Simulation summary

| compound | symmetry | case | theory | binding energy per atom relative to free atoms [eV/atom] |
|---|---|---|---|---|
| ZnNa2Ge2Se6 | I4/mcm | - | r2SCAN+rVV10 | 3.29 |
| SrO2 (strontium peroxide) | I4/mmm | on the r2SCAN structure | AFQMC | 4.50 |
| chalcopyrite zinc tin phosphide | - | - | r²SCAN | 3.15 |
| α-BeH2 | Ibam | - | r²SCAN | 2.91 |